Crystal  Space group  System  Method  Remark  Result
Mo₂Si₅Ti₄  C2/c, no. 15  gallium dopant on a silicon site (next to 4 Mo, 2 Si and 4 Ti), 1 out of 20  PBEsol  -  substitutional energy 0.80 eV
GaIn₃Mg₁₂  P4/mmm, no. 123  aluminum dopant on a magnesium site (site 4 of 5), 1 out of 48  MS-B86bl  -  DOS within ~0.4 eV of EF 0.373 states/eV per atom
TiNbAu8  P4/m  -  PBEsol  -  E_form -0.20 eV per atom
Sn2Si3  Cm  As substituting for Sn (site 1 of 4), 1 in 12  HSE06  doubtful: it includes the strain energy of another functional's geometry  substitutional energy 0.59 eV
MgPd₅  R32, no. 155  gold dopant on a palladium site (next to 2 Mg and 10 Pd), 1 out of 20  PBEsol  -  substitutional energy -0.22 eV
Zr2Ga  P63/mmc  (10-10) surface, 12.5 Å film  r2SCAN  -  mean distance to the closest neighbouring atom 2.810 Å; extent of the slab's atomic coordinates along the surface normal 11.18 Å; shortest interatomic contact 2.710 Å
AlCa₂Si  Amm2, no. 38  -  r2SCAN+D3(BJ)-ATM  -  DOS within ~0.2 eV of EF 0.298 states/eV per atom; average vF 4.465 10⁵ m/s
Sr3Au4Cu2  C2/m  -  r2SCAN  -  unit cell dimension a 11.36 Å; b-axis length 4.535 Å; cell length c 8.897 Å
Y4PtGa3  P1  neutral Pt interstitial, 32-atom cell  rev-vdW-DF2  -  DOS within ~0.4 eV of EF 0.777 states/eV per atom
fcc cobalt  -  antimony substitutional, 1 out of 27  LDA  -  DOS within ~0.4 eV of EF 1.276 states/eV per atom; spin polarization around the Fermi energy -52.77 %; total spin moment ms of the cell 39.37 μB; max. atomic spin moment ms 1.627 μB
PtRh  R3̄m, no. 166  -  r2SCAN  -  unit cell dimension a 2.733 Å; cell length c 26.96 Å; ρ_calc 17.02 g/cm^3; mean distance to the closest neighbouring atom 2.684 Å; shortest interatomic contact 2.634 Å
CoF₆MgTl₂  Fm3̄m, no. 225  lead dopant on a thallium site, 1 out of 6  r2SCAN  doubtful: the run may have ended in a false, metastable or unconverged electronic or spin state  DOS within ~0.4 eV of EF 0.142 states/eV per atom
Pb₄S₃Se  P1̄, no. 2  -  r2SCAN  -  unit cell dimension a 4.261 Å; b-axis length 7.374 Å; cell length c 7.381 Å
FeNi₄Pd (1 1 0)  C2/m, no. 12  slab thickness = 6.4 Å  HSE06  doubtful: the cells may be in different spin or electronic states, so their differences needn't come from the stated change  net spin moment 1.20 μ_B/atom
YNb2Ru3  P4/mmm  -  HSE06  doubtful: it includes the strain energy of another functional's geometry  E_form -0.46 eV per atom
Hf₂P₂Pd  P6₃/mmc, no. 194  -  r2SCAN  -  V/N 16.9 Å³ per atom
Pd5Ag2  C2/c  -  PBEsol  -  lowest optical phonon frequency at Γ (imaginary shown as negative) 75.09 cm⁻¹
ZnCN2  R-3m  (10-10) surface, 9.3 Å film  HSE06  -  calculated smallest valence-to-conduction band gap at the same k-point 2.290 eV
La₃N₃O₄Si₂  I4̄m2, no. 119  neutral lanthanum monovacancy (12-fold site), 60 atoms per supercell  PBEsol  doubtful  total spin moment ms of the cell 0.245 μB; max. atomic spin moment ms 0.017 μB
Si4CGe3  I-42m  (100) surface, 10.5 Å film  HSE06  -  calculated smallest valence-to-conduction band gap at the same k-point 0.550 eV
BiLaTeY  R3m, no. 160  selenium dopant on a tellurium site, 1 out of 7  r2SCAN  -  DOS within ~0.4 eV of EF 0.456 states/eV per atom
CaY₂Zn₂  -  (100) film, film thickness ~12 Å, plane indexed on the ordered lattice, Sc replacing the outermost Y atoms  vdW-DF-C09  -  work function φ 2.47 eV
CaScCu2Ga2  P-3m1  (11-20) surface, 4.3 Å film  r2SCAN  -  surface energy γ 1.38 J m-2
Nb₂S₄Se₂W  -  phosphorus dopant on a selenium site in a sheet, 1 out of 8  HSE06  -  DOS within ~0.4 eV of EF 0.346 states/eV per atom